Calculated properties

With r2SCAN meta-GGA, we obtain for VMo2 in C2/m, #12 a cell volume per atom of 14.8 Å³/atom.

With BEEF-vdW, we obtain for a (010)-oriented LaCo2Zn5 surface in Immm, #71 (7.2 Å slab) a calculated E_gap of 0.00 eV.

With vdW-DF3-opt1, we obtain for a (11-20)-oriented MgLaAu2Zn2 surface in P-3m1, #164 (6.7 Å slab) a DOS near E_F (about ±0.2 eV) of 0.674 states/eV per atom.

With r2SCAN+rVV10, we obtain for Ca_Mg in MgVO3 in Cmcm, #63 (1 of 6 replaced) a M_tot per cell of 6 Bohr magnetons and a maximum site-projected spin moment of 0.793 Bohr magnetons.

With r2SCAN+D3(BJ)-ATM+SOC, we obtain for a (10-10)-oriented La6RhSn2 surface in P-62m, #189 (22.0 Å slab) a DOS near E_F (about ±0.2 eV) of 1.004 states/eV per atom.

Calculations on a (10-10)-oriented CaLa2ZrO6 surface in R-3, #148 (3.4 Å slab) with GGA-PBEsol yield a VBM depth below vacuum of 4.61 eV.

With HSE06 hybrid DFT, we obtain for a (11-20)-oriented slab of ScVB4 (about 8 Å thick, with yttrium in place of the outermost scandium) a DOS near E_F (about ±0.2 eV) of 0.212 states/eV per atom.

With HSE12s, we obtain for a (100)-oriented ordered Ga0.5Al0.5P surface in C2/m, #12 (6.4 Å slab) a VBM depth below vacuum of 6.08 eV.

Calculations on neutral Fe_i in Ti3FeS6 in P-31c, #163 (40-atom supercell) with SCAN+rVV10 yield a DOS near E_F (about ±0.4 eV) of 0.506 states/eV per atom, a spin polarization near E_F of -50.38 %, a M_tot per cell of 17.91 Bohr magnetons and a maximum site-projected spin moment of 3.390 Bohr magnetons.

Calculations on a (11-20)-oriented BaGeAs surface in P-6m2, #187 (9.2 Å slab) with DFT-LDA yield an E_surf of 0.48 J/m^2.

Calculations on a (001)-oriented HfPd8Al2 surface in Immm, #71 (12.2 Å slab) with HISS (remark: doubtful: it includes the strain energy of another functional's geometry) yield an E_surf of 1.50 J/m^2.

With SCAN+rVV10, we obtain for the (001) surface of CaO2 in Immm (9.1 Å film) (remark: doubtful: it includes the strain energy of another functional's geometry) an E_surf of 0.94 J/m^2.

Calculations on Sr2CuSi in R3m with GGA-PBEsol yield a bulk modulus B of 27 GPa.

Calculations on P_O (site 2 of 4) in KB2TaO6 in Pmn21, #31 (1 of 24 replaced) with DD-r2SCANH (remark: doubtful) yield a calculated widest gap in the density of states around E_F of 3.381 eV.

With r2SCAN meta-GGA, we obtain for neutral H_i in wurtzite-stannite Cu2MnGeS4 (32-atom supercell) a greatest distance moved by any host atom of 0.484 angstrom.

Calculations on Mg3CdTi4N8 in P1, #1 with GGA-PBEsol yield an electron band mass of 1.10 m_0.

With HSE06 hybrid DFT, we obtain for K2PdTe2 in Immm a calculated E_gap of 0.91 eV.

Calculations on a (110)-oriented Ti3W2Zn surface in P4/mmm, #123 (4.5 Å slab) with WC (remark: doubtful: it includes the strain energy of another functional's geometry) yield an E_surf of 2.58 J/m^2.

With HSE06 hybrid DFT, we obtain for a (010)-oriented HgZn3SSe3 surface in Cm, #8 (10.0 Å slab) an average distance from each atom to its closest neighbor of 2.400 angstrom, a slab thickness between the outermost nuclei of 8.767 angstrom and a shortest interatomic distance d_min of 2.272 angstrom.

With GGA-PBEsol, we obtain for neutral V_Be in BeCdSn2As4 in I-42m, #121 (32-atom cell, chemical potentials of the pure elements) a formation enthalpy of 1.75 eV.

With GGA-PBEsol, we obtain for a (110)-oriented PdAg4Zn5 surface in P4/mmm, #123 (8.8 Å slab) an E_surf of 1.11 J/m^2.

Calculations on the (100) surface of LaPdNiSb2 in P4/nmm (9.1 Å film) with GGA-PBEsol yield a DOS near E_F (about ±0.2 eV) of 0.577 states/eV per atom.

Calculations on Nb8V2Mo in C2/m with HSE03 yield a calculated E_gap of 0.00 eV.

With GGA-PBEsol, we obtain for a (001)-oriented slab of ScZrBi (slab thickness of about 8 Å, surface indexed in the ordered cell) an electron work function of 2.95 eV.